Calculated properties

DFT (PBEsol) gives a freestanding (111) thin film (t = 0.73 nm) of cobalt aluminide in Pm-3m, no. 221 (9 atomic layers, both faces Al-terminated) (remark: not checked against measurements) an energy per atom relative to the bulk crystal at 0 K (excess atoms referenced to Al metal) of 0.382 eV atom⁻¹ and a nominal-area surface energy γ (0 K, excess atoms at the chemical potential of bulk Al metal) of 2.00 J m-2.
r2SCAN meta-GGA gives a free-standing 0.69 nm thick (100) film of ZrN in Fm-3m (3 atomic layers) (remark: not checked against measurements) an energy ΔE above the bulk crystalline phase (T = 0 K) of 0.338 eV atom⁻¹ and a (E − E_bulk)/A at 0 K (A the nominal surface area) of 1.55 J m-2.
RPBE on rescaled r2SCAN geometries gives an isolated [100] nanowire with a diameter of 0.57 nm, made of tungsten disilicide in I4/mmm, no. 139 (6 atoms per repeat, as W2Si4) (remark: not checked against measurements; partly reconstructed from the ideal cut) an energy ΔE above the bulk crystalline phase (T = 0 K) of 1.355 eV atom⁻¹ and a (E − E_bulk)/A at 0 K (A the nominal surface area) of 2.24 J m-2.
RPBE on rescaled r2SCAN geometries predicts that a freestanding (0001) thin film (t = 1.73 nm) of osmium in P6_3/mmc, no. 194 (8 atomic layers) (remark: not checked against measurements) has an energy ΔE above the bulk crystalline phase (T = 0 K) of 0.287 eV atom⁻¹ and a (E − E_bulk)/A at 0 K (A the nominal surface area) of 2.78 J m-2.
PBEsol on rescaled r2SCAN geometries predicts that a freestanding (100) thin film (t = 1.77 nm) of cobalt disilicide in Fm-3m, no. 225 (13 atomic layers, both faces Si-terminated) (remark: not checked against measurements) has an energy per atom relative to the bulk crystal at 0 K (excess atoms referenced to diamond-structure Si) of 0.158 eV atom⁻¹ and an E_excess/A_nominal at 0 K (surplus atoms vs. diamond Si) of 1.79 J m-2.
r2SCAN meta-GGA predicts that an isolated [100] nanowire with a diameter of 1.21 nm, made of cobalt monosilicide in P2_13, no. 198 (48 atoms per repeat, as Co24Si24) (remark: not checked against measurements; magnetic here, unlike the bulk, perhaps spuriously) has an energy ΔE above the bulk crystalline phase (T = 0 K) of 0.495 eV atom⁻¹ and a (E − E_bulk)/A at 0 K (A the nominal surface area) of 2.28 J m-2.
RPBE on rescaled r2SCAN geometries predicts that a free-standing 0.33 nm thick (100) film of TiSi in Pnma (4 atomic layers, both faces Ti-terminated and cut 0.86 Å above the next Si layer) (remark: not checked against measurements) has an energy ΔE above the bulk crystalline phase (T = 0 K) of 1.209 eV atom⁻¹ and a (E − E_bulk)/A at 0 K (A the nominal surface area) of 2.09 J m-2.
RPBE on rescaled PBEsol geometries gives a free-standing 1.95 nm diameter [110] nanowire of Pt in Fm-3m (55 atoms per repeat) (remark: not checked against measurements) an energy ΔE above the bulk crystalline phase (T = 0 K) of 0.289 eV atom⁻¹ and a (E − E_bulk)/A at 0 K (A the nominal surface area) of 1.45 J m-2.
PBEsol on rescaled r2SCAN geometries predicts that a free-standing 0.75 nm diameter [111] nanowire of Ta in Im-3m (7 atoms per repeat) (remark: not checked against measurements) has an energy ΔE above the bulk crystalline phase (T = 0 K) of 1.686 eV atom⁻¹ and a (E − E_bulk)/A at 0 K (A the nominal surface area) of 2.84 J m-2.
RPBE on rescaled r2SCAN geometries gives an isolated [0001] nanowire with a diameter of 1.56 nm, made of molybdenum phosphide in P-6m2, no. 187 (42 atoms per repeat, as Mo21P21) (remark: not checked against measurements) an energy ΔE above the bulk crystalline phase (T = 0 K) of 0.475 eV atom⁻¹ and a (E − E_bulk)/A at 0 K (A the nominal surface area) of 2.03 J m-2.
PBEsol on rescaled r2SCAN geometries predicts that a free-standing 0.93 nm thick (100) film of Mo3Al in Pm-3n (7 atomic layers, both faces Al/Mo-terminated) (remark: not checked against measurements) has an energy per atom relative to the bulk crystal at 0 K (excess atoms referenced to Al metal) of 0.569 eV atom⁻¹ and a nominal-area surface energy γ (0 K, excess atoms at the chemical potential of bulk Al metal) of 2.82 J m-2.
RPBE on rescaled r2SCAN geometries gives an isolated [110] nanowire with a diameter of 1.16 nm, made of scandium trialuminide in Pm-3m, no. 221 (36 atoms per repeat, as Al27Sc9) (remark: not checked against measurements) an energy ΔE above the bulk crystalline phase (T = 0 K) of 0.495 eV atom⁻¹ and a (E − E_bulk)/A at 0 K (A the nominal surface area) of 1.32 J m-2.